According to BEEF-vdW, a neutral La vacancy (14-fold site) in La3Rh2 (R-3) (30-atom cell, Rh-rich) (remark: doubtful: it includes the strain energy of another functional's geometry) has an E_f of -0.15 eV.